First-principles data

According to scalar-relativistic ωB97M-V, the isolated neutral Sc–Co diatomic system (lowest electronic state found, classical scattering by the repulsive part of the potential, by centre-of-mass energy) (remark: not checked against measurements) has a cross section for momentum transfer at an energy of 100 eV of 2.87 Å², a cross section for momentum transfer at an energy of 300 eV of 1.79 Å², a cross section for momentum transfer at an energy of 1000 eV of 0.992 Å² and a cross section for momentum transfer at an energy of 3000 eV of 0.497 Å². At the PBE0-D3(BJ)//ωB97X-D3(BJ) level, e + SiF2(OH)2 → OH + SiF2(OH)+ + 2e (dissociative ionization, gas phase) (remark: not checked against measurements) shows a thermochemical threshold at 0 K of 14.02 eV. According to HISS, a Si dangling bond (backed by two Si and one O) with P in place of the Si near the interface of HfO2 on Si(001) (0.5 Å into the Si from interface 1, the upper (001) face of Si against HfO2) (remark: one site in one model; the same calculation in HSE06 missed its lab check) has an energy of the 0/-2 charge transition level above the valence-band maximum of silicon of 1.28 eV. According to r2SCAN+rVV10//rev-vdW-DF2, the reaction Ir(C2H4)* → Ir* + C2H4* on Ir(111) precovered with 9.7 Zn per nm² (1.03 nm² cell) (remark: the same calculation in rev-vdW-DF2 missed its lab check on clean surfaces' barriers; the surface itself rearranges; only an estimate, as no saddle converged) has an activation energy from the adsorbed reactant of 1.82 eV and a reverse activation barrier from the separately adsorbed products of 0.81 eV. At the r2SCAN molecular dynamics level, the recoil ejection of Cu from the surface of clean Cu(100) (kick along the outward normal to the Cu atom, which has 8 Cu-Cu bonds to the surface and is outermost, 1.01 nm² cell at 0 K, one trajectory after a recoil of 5.133 eV) (remark: may be off, as the trajectory didn't conserve energy well) shows a normal translational energy E_n of Cu at time 139.58 fs of 0.71 eV and a normal translational energy E_n of Cu at time 175.45 fs of 0.53 eV. According to rev-vdW-DF2, Si/NiSi(010) (single adatom, clean surface, Pnma setting with b shortest) (remark: not checked against measurements; the thin slab distorts; the surface is metastable, as it has a lower form) has an adatom adsorption energy, E_ads = E(slab+atom) − E(slab) − E(atom) of -5.141 eV. At the rev-vdW-DF2 level, a 4-layer stack of H-MoTe2 in AbA CaC AbA BaB stacking (sites lettered from the bottom, anions in capitals) (remark: not checked against measurements) shows a valence band edge referenced to the upper vacuum level of -5.009 eV and a conduction band edge E_c relative to the vacuum level on the upper side of -4.181 eV. At the optB88-vdW//rev-vdW-DF2 level, the MoSi2(10-11) surface reaction MoO2Cl* → MoOCl* + O* (hexagonal crystal structure, Si-terminated slab) (remark: the same calculation in rev-vdW-DF2 missed its lab check; only an estimate, as no saddle converged) shows an activation energy from the adsorbed reactant of 0.66 eV. At the r2SCAN+rVV10 level, the reaction [S]* + Ru(tmm)(CO)3 → [S]Ru(tmm)(CO)2* + CO (Ru(tmm)(CO)3 = tricarbonyl(trimethylenemethane)ruthenium) at a full inhibitor layer of benzenethiol (bound by PhSH → C6H5* + S* + ½ H2; 1.9 per nm²) on clean Ru(0001) (1.57 nm² cell) (remark: an unconfirmed saddle) shows a QTAIM charge of the reacting S atom at the transition state of -0.57 e, a QTAIM charge of the reacting Ru atom at the transition state of 0.85 e and a QTAIM charge of the reacting C atom at the transition state of 1.11 e. According to RPBE//rev-vdW-DF2, SiHI3(ads) on NiSi2(111) with Si termination (remark: the same calculation in rev-vdW-DF2 missed its lab check) has an adsorption energy E_ads (negative = bound) of 0.34 eV and a ΔE_f (vs. HI(g), SiH4(g), H2(g)) of -1.47 eV. At the a collision-limit estimate on r2SCAN-D4//PBE0-D3(BJ) level, the gas-phase reaction [Ag(OEt)]2 → 2 Ag(OEt) (remark: not checked against measurements) shows an upper-bound log10 k(p→∞) at 200 °C, with k in s⁻¹ of 0.6, an upper-bound log10 k(p→∞) at 300 °C, with k in s⁻¹ of 3.9 and an upper-bound log10 k(p→∞) at 400 °C, with k in s⁻¹ of 6.2. At the a collision-limit estimate on ωB97M(2)//PBE0-D3(BJ) with Lindemann falloff level, the gas-phase reaction Sc(Me-amd)Cp2 → Sc(CH3NC(CH3)NCH2)Cp2 + H (Me-amd: N,N'-dimethylacetamidinate) (remark: not checked against measurements) shows a log10 of an upper bound on the rate constant in s⁻¹ at 300 °C, in 100 Pa of N2 of -16.5.